Computed values

At the r2SCAN+rVV10 level, a free-standing (001) film of 6 cation layers cut from monoclinic (P21/c) HfO2 (with 2 HCl taken up on each face per 26 Å² cell) (remark: not checked against measurements) shows a cation layer 1–2 spacing (surface layer = 1, avg. of both sides) of 2.625 Å, a cation layer 2–3 spacing (surface layer = 1, avg. of both sides) of 2.614 Å and a cation layer 3–4 spacing (surface layer = 1, avg. of both sides) of 2.612 Å. At the r2SCAN+rVV10 level, a substrate-free Hf0.5Zr0.5O2 film 5 cation layers thick, cut parallel to the (-111) plane of the monoclinic P21/c crystal (alternating Hf/Zr planes, under -1.5% in-plane biaxial strain, no adsorbates) (remark: not checked against measurements) shows a d_1,2 (cation layers numbered from the higher-E_vac surface) of 3.183 Å, a d_2,3 (cation layers numbered from the higher-E_vac surface) of 3.176 Å, a d_3,4 (cation layers numbered from the higher-E_vac surface) of 3.178 Å and a d_4,5 (cation layers numbered from the higher-E_vac surface) of 3.191 Å. According to r2SCAN+rVV10, a free-standing (101) film of 8 cation layers cut from polar orthorhombic (Pca21) ZrO2 (polar axis c, in-plane lattice relaxed, with areas as cut, with 1 × (OH⁻ added on the positive face and H⁺ added on the negative face) per 37 Å² cell) (remark: not checked against measurements) has a cation sublattice layer spacing L1–L2 (L1 at the positive face of the polarization P) of 1.668 Å, a cation sublattice layer spacing L2–L3 (L1 at the positive face of the polarization P) of 1.849 Å, a cation sublattice layer spacing L3–L4 (L1 at the positive face of the polarization P) of 1.835 Å, a cation sublattice layer spacing L4–L5 (L1 at the positive face of the polarization P) of 1.860 Å, a cation sublattice layer spacing L5–L6 (L1 at the positive face of the polarization P) of 1.810 Å and a cation sublattice layer spacing L6–L7 (L1 at the positive face of the polarization P) of 1.946 Å. According to r2SCAN+rVV10, a freestanding MgO thin film with (110) surfaces and 10 cation layers derived from the Fm-3m rocksalt structure (clean slab with optimized in-plane lattice vectors, areas as cleaved) (remark: not checked against measurements) has a cation layer 1–2 spacing (surface layer = 1, avg. of both sides) of 1.277 Å, a cation layer 2–3 spacing (surface layer = 1, avg. of both sides) of 1.591 Å, a cation layer 3–4 spacing (surface layer = 1, avg. of both sides) of 1.448 Å, a cation layer 4–5 spacing (surface layer = 1, avg. of both sides) of 1.505 Å and a cation layer 5–6 spacing (surface layer = 1, avg. of both sides) of 1.474 Å. According to r2SCAN+rVV10, free-standing SnO2 in the rutile structure (P42/mnm, (101) slab, thickness = 6 cation layers) (clean slab with optimized in-plane lattice vectors, areas as cleaved) (remark: not checked against measurements) has a cation layer 1–2 spacing (surface layer = 1, avg. of both sides) of 2.638 Å, a cation layer 2–3 spacing (surface layer = 1, avg. of both sides) of 2.696 Å and a cation layer 3–4 spacing (surface layer = 1, avg. of both sides) of 2.676 Å. According to r2SCAN+rVV10, a free-standing (10-11) film of 8 cation layers cut from hexagonal (P-3m1) La2O3 (Miller indices referred to a 3.9 × 3.9 × 6.1 Å cell, clean surface) (remark: not checked against measurements) has a cation layer 1–2 spacing (surface layer = 1, avg. of both sides) of 3.002 Å, a cation layer 2–3 spacing (surface layer = 1, avg. of both sides) of 2.930 Å, a cation layer 3–4 spacing (surface layer = 1, avg. of both sides) of 2.944 Å and a cation layer 4–5 spacing (surface layer = 1, avg. of both sides) of 2.985 Å.